Calculated properties

Q: What does r2SCAN meta-GGA give for Tl2AgInSb2Te2Se4 (P-3m1)?
A: The enthalpy of formation is -0.4 eV atom⁻¹.

Q: What does r2SCAN meta-GGA give for MoTc2Ge (P42/mmc, tetragonal)?
A: The enthalpy of formation is 0.0 eV atom⁻¹.

Task: estimate the phonons at Γ and the response to a field (r²SCAN+rVV10) result for silver gallium telluride (AgGaTe2) (I-42d, tetragonal) (temperature: 600, bands: hse06, carriers: holes, doping: 19).
Answer: low-frequency dielectric constant used as input to AMSET 12.0 and effective polar optical phonon energy 23 meV

Q: What does r2SCAN meta-GGA give for HfTi3NbN5 (Cm, monoclinic)?
A: The net magnetization is 0.0 Bohr magnetons per atom.